Calculated properties

When Mg substituting for Al in In3GaAl2N6 (space group C2) (1 in 8) is calculated with r2SCAN meta-GGA, the cell parameter a is 10.45 Å, the cell length b is 4.707 Å, the unit cell dimension c is 6.694 Å, the mean dopant–neighbour distance over the 4 closest atoms is 2.073 Å and the atomic volume change ΔΩ/Ω_0 is 0.988 %. When β-cobalt metal is calculated with DFT (PBEsol), the cell parameter a is 3.462 Å, the density is 9.432 g/cc, the nearest-neighbor distance averaged over all atoms is 2.448 Å and the average distance from Co to its 12 nearest neighbors is 2.448 Å. Measurements on it find a = 3.54 Å (fcc, 300 K) and a density of 8.8 g/cm³ (fcc, 298 K). We ran r2SCAN meta-GGA on a substitutional In impurity at the Zn site (InZn) (site 2 of 2) in MgHgZn2Te4 (space group R3m, rhombohedral) (sublattice concentration 1/8) and found that its cell parameter a is 4.510 Å, its unit cell dimension c is 44.07 Å, its mean dopant–neighbour distance over the 4 closest atoms is 2.894 Å and its atomic volume change ΔΩ/Ω_0 is 2.619 %. We ran r2SCAN meta-GGA on La6Ir2PtNi (space group R3, rhombohedral) and found that its cell parameter a is 7.210 Å and its unit cell dimension c is 19.94 Å. We ran r2SCAN meta-GGA on Sb substituting for Pt in fluorite-type PtSn2 (space group Fm-3m) (1 in 8) and found that its cell parameter a is 6.586 Å, its mean dopant–neighbour distance over the 8 closest atoms is 3.042 Å and its atomic volume change ΔΩ/Ω_0 is 4.756 %. When Sr2Pd3ZnSi4 (space group C222, orthorhombic) is calculated with r2SCAN meta-GGA, the cell parameter a is 6.033 Å, the cell length b is 6.038 Å and the unit cell dimension c is 10.18 Å. We ran r2SCAN meta-GGA on CaZrF6 (space group Cmme) and found that its cell parameter a is 7.507 Å, its cell length b is 10.54 Å and its unit cell dimension c is 5.176 Å. We ran r2SCAN meta-GGA on InAl4PSb4 (space group I-4, tetragonal) and found that its cell parameter a is 9.630 Å and its unit cell dimension c is 6.102 Å.